Computed values

Q: What does LDA give for millerite (NiS) (R3m)?
A: The average DOS within approximately ±0.2 eV of the Fermi level is 0.451 states/eV per atom.

Q: What does HSE06 give for Sn_Ga in ordered Ga0.75Al0.25N (No. 215) (8.33% Sn) (remark: doubtful)?
A: The total spin magnetic moment of the cell is 0.000 μB and the maximum local spin moment is 0.000 μB.

Q: What does MEAM (force field) give for the (11-20) face of NiPd (No. 166) (7.9 Å film)?
A: The surface formation energy is 1.64 J/m2.

Q: What does rev-vdW-DF2 give for a two-dimensional crystal of ordered W0.5Mo0.5O3 (No. 6) (1 layer)?
A: The ΔHf is -2.12 eV atom⁻¹.